Computed values

Crystal	Symmetry	Theory	Net magnetic moment [μB/atom]
BaO	Cmcm	r²SCAN	0.0
Ge₃Mg₃O₁₂V₂	No. 24	r2SCAN+U	0.0
Mg₃N₃Y	No. 194	r²SCAN	0.0
Ge₂Tc₄Th	No. 58	r²SCAN	0.0